{"compound": "IrO2", "space_group": "P42/mnm", "system": "dissolved Cu, rich limits set by the pure elements or spontaneous vacancies, ignoring other compounds", "method": "optB86b-vdW on r²SCAN geometries", "remark": "the same calculation in r2SCAN missed its lab check; a structure wasn't relaxed in its final electronic state; this route is in doubt", "Q (V_Ir mechanism, equilibrium, Ir-rich, from the most stable site) [eV]": 7.42, "O-rich equilibrium activation enthalpy of diffusion via V_Ir, with its most stable site as the zero of energy [eV]": 4.58}
{"compound": "AlFI(a) → AlF(a) + I(a) on IrAl(110)-Al/Ir", "method": "rev-vdW-DF2", "remark": "this method puts whole depositions too far uphill", "reaction energy relative to isolated adsorbed species, without coadsorbate interactions [eV]": -0.49}
{"compound": "bimolecular gas-phase exchange Rh(CH₂CHCH₂)₃ + AlCl₃ → Rh(CH₂CHCH₂)₂Cl + Al(CH₂CHCH₂)Cl₂", "method": "r²SCAN-D4//ωB97X-D3(BJ)", "remark": "not checked against measurements", "ΔH_TS (298 K, singlet, step 1 of 2, vs. separated reactants) [kJ/mol]": -49.6}
{"compound": "gas-phase reaction Ti(OMe)3(OtBu) → Ti(OH)(OMe)3 + Me2C=CH2", "method": "CCSD(T)//PBE0-D3(BJ)", "remark": "not checked against measurements", "enthalpy of activation at 298 K (one step) [kJ/mol]": 230.0}
{"compound": "single Ta atom on freestanding 1H-MoTe₂ monolayer with an Te divacancy formed by removing the top and bottom Te atoms of one column", "system": "at its final position after adsorption", "method": "r²SCAN+rVV10", "Ta Bader charge [e]": 0.62, "Hirshfeld atomic spin moment, Ta [Bohr magnetons]": 0.05, "total magnetic moment [Bohr magnetons]": 1, "shortest Ta-Mo distance [angstrom]": 2.51}
{"compound": "Al(CH₃)₂I* → Al(CH₃)₂* + I* on the Al-terminated Al₃Ti(110) surface", "method": "optB88-vdW//rev-vdW-DF2", "remark": "the same calculation in rev-vdW-DF2 missed its lab check; no saddle, as the path falls straight to the products; further bonds break past the saddle; the top lies below the separated reactants or products", "top of the proposed energy profile, with the gas-phase reactant as the zero of energy [eV]": -1.31}
{"compound": "reaction NH₃* + O* → NH₂* + OH* on the Al/Sc-terminated Al₃Sc(111) surface", "method": "optB88-vdW//rev-vdW-DF2", "remark": "the same calculation in rev-vdW-DF2 missed its lab check", "activation energy E_a (reference: reactants adsorbed separately) [eV]": 1.26}
{"compound": "heavily hafnium-doped β-Ga₂O₃ (C2/m) with dopants occupying 8.33% of the gallium sites (3.2×10²¹ atoms/cm³)", "system": "uncharged dopants in a regular array, each next to 6 oxygen atoms, r2SCAN lattice as before doping, SOC ignored", "method": "LAK on r²SCAN geometries", "remark": "not checked against measurements", "n/N_D": 1}
{"compound": "polar Pca2₁ Hf₀.₅Zr₀.₅O₂ with cation-site fractions of 6.25% Al and 3.12% W", "system": "unstressed, one Zr₁₅Hf₁₄Al₂WO₆₄ special quasi-random structure, single-domain, long axis labelled 1, positive 3 along the polarization relative to the fluorite parent phase", "method": "PBEsol", "remark": "not checked against measurements", "second-order elastic constant C44 [GPa]": 80, "second-order elastic constant C55 [GPa]": 73, "second-order elastic constant C66 [GPa]": 111}
{"compound": "clean W(110) vs. a-Si₃N₄ bearing 4.3 NH₂/nm² and 4.3 NH/nm²", "system": "initial uptake of tetrakis(dimethylamido)hafnium after the inhibitor isopropanol (100 Pa; a layer with a one-molecule gap in each cell wherever it stays), precursor partial pressure 10 Pa", "method": "transition-state theory on optB88-vdW//r²SCAN+rVV10 (no better than guessing on published processes)", "remark": "r2SCAN+rVV10 missed its lab check on sticking probabilities; first steps on ideal surfaces, not a film's selectivity; one patch of a glass that a learned potential made; the slab has a lower form; this approach missed its lab check on selectivity; uptake on Si3N4 is rough; uptake on W(110) is rough", "log10 of the uptake rate ratio of W(110) to Si₃N₄ at 150 °C": -11.4, "log10 of the uptake rate ratio of W(110) to Si₃N₄ at 250 °C": -9.6, "log10 of the uptake rate ratio of W(110) to Si₃N₄ at 350 °C": -8.1}
{"compound": "dehydrated a-SiO₂ surface carrying free OH groups (1.4 per nm²) alongside strained, exposed Si atoms", "system": "surface Si atom (bonded to 4 O, and to N of the adsorbate; 1.4 Å below the adsorbate-free surface's top heavy atom) beside intact adsorbed SiH3(NiPr2), adsorption density 0.69 nm⁻²", "method": "r²SCAN ΔSCF on r²SCAN+rVV10 geometries", "remark": "its lab check passed, but had no case like this; one small patch, and a learned potential made the glass; the surface is metastable, as it has a lower form; at best metastable, as a reacted form is lower", "E_B(Si 2p3/2) (adsorbate-free surface E_vac = 0, calibrated to one experimental line) [eV]": 109.05, "binding energy offset of the silicon 2p3/2 photoemission peak from the substrate's own peak [eV]": 0.24, "Si 2p3/2 CLS in the initial-state approximation, relative to the substrate peak [eV]": 0.72, "core-hole screening contribution to the Si 2p3/2 BE shift relative to the substrate signal [eV]": -0.48}
{"compound": "amorphous In-Ga oxide (In:Ga = 1:2)", "system": "In atom (bonded to 6 O; 2.63 Å from the defect) at interstitial H (charge +1; as a hydroxyl; nearest metals Ga at 2.4 Å, Ga at 2.5 Å, In at 2.6 Å, In at 2.9 Å and In at 3.1 Å)", "method": "HSE06 on r²SCAN geometries", "remark": "such values missed their lab check, which had only other elements; a learned potential made the glass", "¹¹⁵In quadrupole coupling C_Q (eQV_zz/h) [MHz]": 220}
{"compound": "MoO(acac)2(OH) adsorbed on Mo(321)", "system": "acac: acetylacetonate", "method": "rev-vdW-DF2", "remark": "this method missed its lab check", "formation energy ΔE_f with respect to solid molybdenum and gaseous CH₄, H₂O and H₂ [eV]": 2.58}
{"compound": "gas-phase dissociation GeMeCl3⁻ → GeCl3 + CH3⁻", "method": "ωB97M-V//ωB97X-D3(BJ)", "remark": "not checked against measurements", "energy of dissociation at 0 K [eV]": 4.55}
{"compound": "GeAsSe", "space_group": "Pnna", "system": "Cu in an interstitial position, atoms exchanged with reservoirs of the pure elements", "method": "HSE06", "remark": "a lower state may be missing; not checked against measurements", "defect formation energy at mid-gap [eV]": 0.17, "energetically most favorable charge state, Fermi level halfway between VBM and CBM [e]": 1, "formation energy E_f of the defect with charge +1 for a Fermi level at the top of the valence band [eV]": -0.98}
{"compound": "BH₃ on Si(111) terminated by one H atom per surface Si atom", "system": "undissociated, 0.87 molecules/nm²", "method": "HSE06-D3//r²SCAN+rVV10", "remark": "not checked against measurements", "binding energy relative to ½ B₂H₆ (negative = more stable than ½ B₂H₆) [eV]": 0.20}
{"compound": "reaction Ru(C2H5)Cp(CO)* → RuCp(CO)* + C2H5* on Ru(0001)", "method": "r²SCAN+rVV10//rev-vdW-DF2", "remark": "the same calculation in rev-vdW-DF2 missed its lab check", "activation energy from the adsorbed reactant [eV]": 0.33}
{"compound": "reaction Al(EtCp)Cl* → Al(EtCp)* + Cl* on Al/Ni-terminated NiAl(110)", "method": "rev-vdW-DF2", "remark": "this method missed its lab check", "activation energy from the adsorbed reactant [eV]": 0.13}
{"compound": "C substituting for Si at the coincidence interface of C54 TiSi2(001) with Si-terminated 3C-SiC(111)", "system": "1 solute atom/0.59 nm², supercell matching 3:7 surface cells, rotation θ = 10.7°, ε(SiC) = 1.6%, 1%, with a < b < c", "method": "RPBE", "remark": "not checked against measurements; an idealized interface, with no sites tried inside the SiC; the solute relaxes over 1 Å off that site", "minimum segregation energy over all sites, relative to a substitutional site in bulk TiSi₂ (negative if bound) [eV]": -2.34}
{"compound": "formation of Al(CH₃)* and N(CH₃)₂* from Al(N(CH₃)₂)(CH₃)* on the Al₃Ta(110) surface terminated by aluminum", "method": "RPBE//rev-vdW-DF2", "activation energy from the adsorbed reactant [eV]": 0.88}
{"compound": "the reaction cyclo[CH2CH2CH2CH2CH]* → cyclo[CH2CH2CH2CHCH]* + H* on β-Mo2N(001)", "method": "non-spin-polarized r²SCAN+rVV10//rev-vdW-DF2 in VASP", "remark": "the same calculation in rev-vdW-DF2 missed its lab check; these minima needn't be the lowest", "activation barrier of the forward step, referenced to the local minimum just before the saddle point [eV]": 0.243, "reverse reaction barrier, E_b,rev, from the minimum reached by downhill relaxation from the TS to the product side [eV]": 0.798}
{"compound": "amorphous Si₃N₄ surface with 4.3 NH₂ nm⁻² and 4.3 NH nm⁻²", "system": "reaction Ru(C6H6)(chd) → Ru(C6H6)* + chd (Ru(C6H6)(chd) = (benzene)(1,3-cyclohexadiene)ruthenium) at a full inhibitor layer of acetic acid (bound by AcOH + NH2* → C2H3O2* + NH3; 4.3 per nm²), 1.16 nm² supercell, gas pressure 10 Pa", "method": "transition-state theory on r²SCAN+rVV10", "remark": "not checked against measurements; from a constrained structure, not a true saddle; its edge-sharing tetrahedra may be unusually reactive; one patch of a glass that a learned potential made; the constraint may raise the top; the slab has a lower form; the true top may be higher; with estimated vibrations", "log10 of the site-normalized net reaction rate in s⁻¹ at 150 °C, with competing channels neglected": -37.6, "log10 of the site-normalized net reaction rate in s⁻¹ at 250 °C, with competing channels neglected": -30.6, "log10 of the site-normalized net reaction rate in s⁻¹ at 350 °C, with competing channels neglected": -25.8}
{"compound": "gas-phase elimination of the NO⁻ anion from Co(CO)₂(NO)⁻ to leave Co(CO)₂", "method": "ωB97M-V//ωB97X-D3(BJ)", "remark": "not checked against measurements; the double hybrid and the other functionals disagree; spin-contaminated", "energy of dissociation at 0 K [eV]": 2.96}
{"compound": "gas-phase dissociative ionization e⁻ + SnMe3F → SnMe3⁺ + F + 2 e⁻", "method": "B2GP-PLYP-D3(BJ)//ωB97X-D3(BJ)", "remark": "not checked against measurements", "thermodynamic energy threshold E_thr at 0 K [eV]": 11.59}
{"compound": "bare Cu(111) surface", "system": "reaction imidazole → C3H3N2* + H* (by C-H scission), 0.88 nm² supercell, gas pressure 10 Pa", "method": "transition-state theory on rev-vdW-DF2//r²SCAN+rVV10", "remark": "this method missed its lab check on sticking probabilities; assumes that the H is carried off", "log10 of the site-normalized net reaction rate in s⁻¹ at 150 °C, with competing channels neglected": -3.1, "log10 of the site-normalized net reaction rate in s⁻¹ at 250 °C, with competing channels neglected": -2.5, "log10 of the site-normalized net reaction rate in s⁻¹ at 350 °C, with competing channels neglected": -2.1, "log10 of the site-normalized net reaction rate in s⁻¹ at 450 °C, with competing channels neglected": -1.7}
{"compound": "reaction AlH(CH3CH(CH3)O)* → Al(CH3CH(CH3)O)* + H* on Al-terminated γ-TiAl(110)", "method": "rev-vdW-DF2", "length of the breaking Al-H bond in the transition state [angstrom]": 2.27, "imaginary frequency of the transition state (magnitude, rigid slab) [cm-1]": 208, "net adsorbate charge at the transition state from Bader analysis [e]": -1.60, "ZPVE correction to the forward barrier height [eV]": -0.04}
{"compound": "TiSi₂", "space_group": "Fddd", "system": "Pt incorporated on the Ti sublattice, element-rich limits at μ_i = μ_i(pure element) or where a vacancy formation energy reaches zero, other compounds neglected", "method": "optB86b-vdW on r²SCAN geometries", "remark": "not checked against measurements", "Pt impurity formation energy in the Ti-rich limit, referenced to bulk Pt [eV]": 1.24, "Pt impurity formation energy in the Si-rich limit, referenced to bulk Pt [eV]": -0.41}
{"compound": "gas-phase ion-pair formation e⁻ + Al(NEt2)3 → Al(NEt2)2⁻ + NEt2⁺ (rearranged) + e⁻", "method": "B2GP-PLYP-D3(BJ)//ωB97X-D3(BJ)", "remark": "not checked against measurements", "thermodynamic energy threshold E_thr at 0 K [eV]": 7.92}
{"compound": "yttrium-doped monoclinic ZrO₂, S.G. P21/c, 6.25% cation-site doping, O-site vacancies 1.56% compensating and 3.12% uncompensated", "system": "no applied stress, one SQS realization with cell contents Zr₃₀Y₂O₆₁", "method": "r²SCAN+rVV10", "remark": "not checked against measurements", "B_VRH [GPa]": 163, "G_H [GPa]": 80}
{"compound": "MeSO3H adsorbed on amorphous HfO2 with 6.7 OH per nm²", "system": "coverage 0.84 per nm², reacted: split into CH3SO3 (on Hf) and H (on O), 1 O-H bond opened", "method": "r²SCAN+rVV10", "remark": "not checked against measurements; one small patch, and a learned potential made the glass; other products may be lower", "adsorption energy with surface reaction, referenced to the gas-phase molecule (exothermic negative) [eV]": -2.33}
{"compound": "H-transfer step from adsorbed CH₃CH₂OH to the Co(0001) surface, CH₃CH₂OH* → CH₃CH₂O* + H*", "method": "rev-vdW-DF2", "remark": "not checked against measurements", "reaction energy relative to isolated adsorbed species, without coadsorbate interactions [eV]": -0.85}
{"compound": "In–I pair (neutral atoms, isolated)", "system": "lowest electronic state found, head-on collision, vs. center-of-mass energy", "method": "scalar-relativistic LDA", "remark": "not checked against measurements", "turning-point distance for a collision energy of 1000 eV [angstrom]": 0.733, "turning-point distance for a collision energy of 3000 eV [angstrom]": 0.529}